DFT results

a-In-Ga-O (cation ratio In:Ga = 1:1), O atom (bonded to 1 In and 2 Ga; 3.51 Å from the defect) at an O vacancy with one H 3.3 Å away (charge -1; as H on metal; the missing O was bonded to 1 In and 2 Ga; the metals nearest to the vacant site are In at 1.5 Å, Ga at 1.7 Å, Ga at 2.7 Å, Ga at 3.5 Å and In at 3.7 Å) by LAK on r²SCAN geometries (remark: such values missed their lab check; a learned potential made the glass; metals trap two of the electrons, and in HSE06 such forms are almost never as stable as charge +1) → ¹⁷O quadrupolar coupling constant C_Q 4.17 MHz
amorphous phase of In-Ga-Zn-O with 2:1:2 cation stoichiometry, O atom (bonded to 3 In and 1 Zn; 2.71 Å from the defect) at two interstitial H from a split H2 (charge 0; as one H on metal and a hydroxyl; the metals nearest to either H are In at 1.9 Å, Zn at 2.4 Å, Zn at 2.4 Å, Zn at 2.5 Å and Zn at 2.5 Å) by LAK on r²SCAN geometries (remark: such values missed their lab check; a learned potential made the glass) → ¹⁷O quadrupolar coupling constant C_Q 2.81 MHz
amorphous In-Ga oxide (In:Ga = 1:2), O atom (neighbours In at 2.10 Å (which has 5 O), In at 2.15 Å (5 O), In at 2.16 Å (6 O); 2.56 Å from the defect) at interstitial H (charge -1; as H on metal; nearest metals In at 1.8 Å, Ga at 2.3 Å, Ga at 2.5 Å, In at 3.0 Å and In at 3.1 Å) by HSE06 on r²SCAN geometries (remark: such values missed their lab check; a learned potential made the glass; usually not the lowest form at this charge) → ¹⁷O quadrupolar coupling constant C_Q 5.52 MHz, EFG tensor asymmetry 0.42
a-In-Ga-O (cation ratio In:Ga = 2:1), O atom (bonded to 3 In at 2.07 to 2.24 Å), defect-free, quenched sample 8 by HSE06 on r²SCAN geometries (remark: such values missed their lab check; a learned potential made the glass) → ¹⁷O quadrupolar coupling constant C_Q -4.18 MHz